First-principles data

DFT-PBEsol predicts that Ge<sub>2</sub>La<sub>2</sub>ScZr [Immm, #71] (at a pressure of 4 GPa) has a cell volume per atom of 23.3 A^3/atom.
WC gives ScO2 [P-1] (+3% uniaxial strain along [001]) a density of states within about 0.2 eV of the Fermi energy of 0.311 states/eV per atom.